According to SevenNet-l3i5+D3(BJ) (machine-learned potential), Bi2Ca4O [#139] has a V/N of 25.8 Å^3/atom.

At the PBEsol+DMFT level, the neutral Cu_i defect in ruthenium(III) bromide [#193] (24-atom supercell) shows a largest local d moment surviving at long times in the paramagnet of 0.211 Bohr magnetons and a largest unscreened (instantaneous) d-shell local moment of 1.383 Bohr magnetons.

According to r2SCAN meta-GGA, the Zn_Tl defect (site 1 of 2) in KNaO2Tl2 [#8] (substituted fraction x = 1/12) (remark: doubtful) has a total spin moment ms of the cell of 0.266 Bohr magnetons and a maximum local spin moment of 0.010 Bohr magnetons.

According to HSE06 hybrid DFT, Ca4Se5Y [#139] has a calculated bandgap of 0.00 eV.

At the HSE06 hybrid DFT level, the CrS3Th (001) surface [#62] (d_slab = 5.8 Å) (remark: not the ground state; doubtful) shows a calculated bandgap of 1.43 eV.

According to DFT (PBEsol), the HgPb5Te6 (010) surface [#12] (d_slab = 6.8 Å) has a work function of 4.35 eV.

According to WC, TiVC2 [P63/mmc] has a DOS within ~0.2 eV of EF of 0.683 states/eV per atom.

At the optPBE-vdW level, Au substituting for Cu in Zr2CuS4 [I41/amd] (1 in 4) shows a ΔE_sub of 1.07 eV.

At the SevenNet-l3i5 (machine-learned potential) level, RuIr2Co2 [P-3m1] shows a c44 of 81.66 GPa, a VRH Poisson's ratio of 0.332, a longitudinal sound speed in the polycrystalline material of 5.093 km/s, a transverse sound velocity vt of the polycrystalline aggregate of 2.555 km/s and a Debye temperature from elastic wave velocities of 362.1 K.

At the DFT-LDA level, the Pt2PuSi2 (100) surface [#129] (d_slab = 4.2 Å) (remark: not the ground state) shows a net magnetization of 1.09 μB per atom.

At the DFT (PBEsol) level, the neutral Vac_Ni defect in Ni2SiSr [#59] (32-atom cell, μi = μi(pure element)) shows a defect formation enthalpy ΔHf of 1.21 eV.

According to r2SCAN+SOC, the ClN2Sr2 (010) surface [#15] (d_slab = 6.1 Å) has a work function of 1.54 eV.